Computed values

With rev-vdW-DF2, we obtain for a (110)-oriented rock-salt NZr surface [Fm-3m] (film thickness 11.4 Å) a density of states within about 0.2 eV of the Fermi level of 0.426 states/eV per atom.